| Compound | Symmetry | System | Functional | Mean nearest-neighbour distance [angstrom] | Minimum first-shell coordination distance d$_{min}$ of Ta [angstrom] | Maximum first-shell Ta–neighbour separation r$_{max}$ [angstrom] |
|---|---|---|---|---|---|---|
| NbTaO$_5$ | #10 | -1.5% equibiaxial strain in (100), other strain components zero | DFT (PBEsol) | 1.856 | 1.818 | 2.053 |